Crystal  Symmetry  Case  Functional  Result
monoclinic diindium pentatelluride  C2/m, No. 12  -  PET-MAD-S 1.6+D3(BJ) (machine-learned potential)  shear modulus (VRH average) 11.22 GPa; E_Hill 28.42 GPa; Voigt-Reuss-Hill Poisson ratio ν_VRH 0.266
Pb4S3Se  Cmmm  neutral S-on-Pb antisite (next to 4 S and 2 Se), 32-atom cell  DSH  calculated largest energy gap near the Fermi level 0.749 eV; calculated HOMO-LUMO energy gap ΔEHL 0.749 eV